orthorhombic Cs₂Rb₂TeSe in Imma was studied in r2SCAN+D3(BJ) (remark: doubtful: it includes the strain energy of another functional's geometry), where its enthalpy of mixing ΔH_mix from the P4/nmm end members CsRbTe and CsRbSe equals 5.501 meV atom⁻¹.